Within r2SCAN, the (101) surface of Y2Co2BeSi (C2/m) is found to have a γ_surf of 1.28 J m-2. The (110) surface of Ag24TaO4(PO4)7 (I23) was studied in r2SCAN, where its γ_surf equals 0.46 J m-2. The (0001) surface of Zr7N8 (R-3m) was studied in r2SCAN, where its γ_surf equals 0.49 J m-2. Within r2SCAN, the (401̄) surface plane of monoclinic Mg₂Zr₃N₅ (C2/m) is found to have a γ_surf of 1.36 J m-2. The (102) surface plane of tetragonal pentaniobium trisilicide (Nb₅Si₃) (I4/mcm) was studied in r2SCAN, where its γ_surf equals 2.55 J m-2. The (001) surface plane of monoclinic BiMg₈RhSn₁₄O₄₀ (Pm) was studied in r2SCAN, where its γ_surf equals 1.01 J m-2. Within r2SCAN, the (110) surface of TlAlAs2 (I-42d) is found to have a γ_surf of 0.59 J m-2. The (013) surface plane of orthorhombic ordered Hf₀.₅Ti₁.₅N (Amm2) was studied in r2SCAN+rVV10, where its γ_surf equals 2.64 J m-2.